Simulation summary

formula & symmetry & functional & remark & bulk modulus divided by modulus of rigidity & longitudinal wave velocity [km/s] & transverse sound velocity [km/s] & average acoustic velocity [km/s] & Debye temperature [K] & κ_min [W/(m·K)] \\
\hline
rhombohedral CaSiF6 & R-3, no. 148 & DFT (r2SCAN) & - & 0.59 & 3.70 & 2.66 & 2.88 & 360 & 0.89 \\
Zr3Mn4Si4 & Immm & DFT (r2SCAN) & metallic, and in good metals electrons carry most of the heat & 1.26 & 6.60 & 4.10 & 4.51 & 538 & 1.3 \\
monoclinic TeOF2 & P21, no. 4 & r2SCAN+rVV10 & - & 1.70 & 3.19 & 1.83 & 2.03 & 247 & 0.64 \\
monoclinic Cr5ZrP3 & P21/m, no. 11 & DFT (r2SCAN) & metallic, and in good metals electrons carry most of the heat & 1.34 & 6.66 & 4.07 & 4.49 & 564 & 1.5 \\
monoclinic Ca4BaTe5 & C2/m, no. 12 & r2SCAN+rVV10 & - & 1.60 & 3.96 & 2.32 & 2.57 & 236 & 0.45 \\
rhombohedral Sb8Te9 & R-3m, no. 166 & r2SCAN+rVV10 & - & 1.57 & 3.09 & 1.81 & 2.01 & 187 & 0.37 \\
orthorhombic MoNbTa & Fmm2, no. 42 & DFT (r2SCAN) & metallic, and in good metals electrons carry most of the heat & 3.33 & 4.96 & 2.30 & 2.59 & 299 & 0.80 \\
orthorhombic Ga9Pt2Yb3 & Immm, no. 71 & DFT (r2SCAN) & metallic, and in good metals electrons carry most of the heat & 1.62 & 4.04 & 2.35 & 2.61 & 297 & 0.71 \\
orthorhombic CuY2BaO5 & Pnma, no. 62 & DFT (r2SCAN) & - & 1.87 & 6.05 & 3.38 & 3.77 & 469 & 1.2 \\
monoclinic WDyO4Cl & C2/m, no. 12 & DFT (r2SCAN) & - & 4.02 & 4.18 & 1.81 & 2.04 & 235 & 0.65 \\
Fe2NiPt6 & Fmmm & DFT (r2SCAN) & metallic, and in good metals electrons carry most of the heat & 2.64 & 4.56 & 2.29 & 2.56 & 315 & 0.87 \\
tetragonal Mg4CaBa3 & P4/mmm, no. 123 & DFT (r2SCAN) & metallic, and in good metals electrons carry most of the heat & 1.53 & 3.43 & 2.03 & 2.25 & 197 & 0.36 \\
orthorhombic Pt10LaSr & Pmmm, no. 47 & DFT (r2SCAN) & metallic, and in good metals electrons carry most of the heat & 2.43 & 4.21 & 2.17 & 2.43 & 273 & 0.68 \\
orthorhombic Ta3GeB & Cmcm, no. 63 & DFT (r2SCAN) & metallic, and in good metals electrons carry most of the heat & 1.94 & 5.21 & 2.88 & 3.21 & 387 & 1.0 \\
tetragonal V4S9Br4 & P4/nmm, no. 129 & r2SCAN+rVV10 & - & 1.90 & 3.00 & 1.67 & 1.86 & 190 & 0.42 \\
tetragonal InZn3Ba2Ge4 & P-4m2, no. 115 & DFT (r2SCAN) & metallic, and in good metals electrons carry most of the heat & 1.66 & 4.04 & 2.33 & 2.59 & 272 & 0.60 \\
rhombohedral Ta4ScC5 & R-3m, no. 166 & DFT (r2SCAN) & metallic, and in good metals electrons carry most of the heat & 1.37 & 6.95 & 4.22 & 4.67 & 618 & 1.7 \\
rhombohedral Rh8CaSr3 & R3m, no. 160 & DFT (r2SCAN) & metallic, and in good metals electrons carry most of the heat & 3.02 & 4.59 & 2.20 & 2.47 & 278 & 0.71 \\
monoclinic Ti4GeAs7 & Pm, no. 6 & DFT (r2SCAN) & metallic, and in good metals electrons carry most of the heat & 1.45 & 5.90 & 3.54 & 3.91 & 455 & 1.1 \\
triclinic V2ZrMgO6 & P1, no. 1 & r2SCAN+U & - & 2.20 & 7.90 & 4.20 & 4.69 & 632 & 1.9 \\
YIrGaAl4 & P4/mmm & DFT (r2SCAN) & metallic, and in good metals electrons carry most of the heat & 1.46 & 5.78 & 3.46 & 3.83 & 435 & 1.0 \\
FrAcF4 & P4/mmm & DFT (r2SCAN) & - & 2.20 & 3.47 & 1.85 & 2.07 & 220 & 0.51 \\
Ba8PdPt3 & R-3m & r2SCAN+rVV10 & metallic, and in good metals electrons carry most of the heat & 2.31 & 2.05 & 1.08 & 1.20 & 101 & 0.19 \\
tetragonal SnV7 & I4/mmm, no. 139 & DFT (r2SCAN) & metallic, and in good metals electrons carry most of the heat & 2.21 & 5.85 & 3.11 & 3.47 & 424 & 1.1 \\